| Formula | Symmetry | Case | Method | Result |
|---|---|---|---|---|
| MgZr$_{2}$N$_{3}$ | C2/c | wavelength: 555, thickness: 200 | PBEsol, for the best-conducting or the mean polarisation | energy of the lowest plasmon for the best-conducting or the mean polarisation 1.88 eV |
| Nb$_{2}$O$_{3}$F$_{3}$ | P$\bar{3}$m1 | - | r2SCAN+rVV10 | formation energy -3.11 eV/atom |
| Sc$_{3}$CdC | Pm$\bar{3}$m | - | r2SCAN meta-GGA | formation energy -0.56 eV/atom |
| ScZr7Ru | R3 | - | r2SCAN meta-GGA | volume 22.1 Å³/atom |
| LiCa$_{7}$Y$_{2}$BiS$_{4}$F$_{16}$ (001) | I4mm | - | r2SCAN+rVV10 | surface energy 0.26 J/m2 |
| Ca$_{8}$Mg$_{2}$NiPt | P$\bar{4}$m2 | - | r2SCAN meta-GGA | width of the hyperbolic range of photon energy 0.00 eV; chroma C* 7; lightness L* 87; redness a* -2; yellowness b* 7; least plasma energy over polarisations 2.30 eV |
| ZnAl4ON4 | Cmc21 | - | r2SCAN meta-GGA | shear modulus 110 GPa; Young's modulus 279 GPa |
| Mn$_{4}$Co$_{4}$SbAs$_{3}$ | P$\bar{4}$3m | - | r2SCAN meta-GGA | shear modulus 65 GPa; Young's modulus 163 GPa |